Calculated properties

r²SCAN+rVV10 run on La4SbPTe2 [P2/m, No. 10] finished: unscreened Drude plasma energy = 3.27 eV, lowest unscreened intraband plasma energy over electric-field directions = 3.08 eV, lowest-energy plasmon = 1.32 eV, energy width of the transparent range above the plasmon = 0.00 eV, solar energy absorption of an opaque layer = 64 %, daylight transmittance of a 10 nm film = 55 %
r2SCAN meta-GGA run on MgNiIr2B [P4/mmm, No. 123] finished: unscreened Drude plasma energy = 3.47 eV, lowest-energy plasmon = 16.42 eV, solar energy absorption of an opaque layer = 45 %, daylight transmittance of a 10 nm film = 27 %, width of the hyperbolic region = 0.00 eV, average interband contribution to Im(ε) in the 800–2500 nm range = 31
r2SCAN meta-GGA run on TaCrP [P4/nmm] finished: unscreened Drude plasma energy = 3.17 eV, lowest unscreened intraband plasma energy over electric-field directions = 2.59 eV, lowest-energy plasmon = 22.15 eV, solar energy absorption of an opaque layer = 40 %, daylight transmittance of a 10 nm film = 14 %, width of the hyperbolic region = 0.00 eV
r2SCAN meta-GGA run on Sc2Co3Sn [P63/mmc, No. 194] finished: unscreened Drude plasma energy = 2.70 eV, lowest unscreened intraband plasma energy over electric-field directions = 2.21 eV, lowest-energy plasmon = 15.44 eV, negative of the ratio of the real to the imaginary part of the permittivity at 633 nm = 0.12, solar energy absorption of an opaque layer = 42 %, daylight transmittance of a 10 nm film = 24 %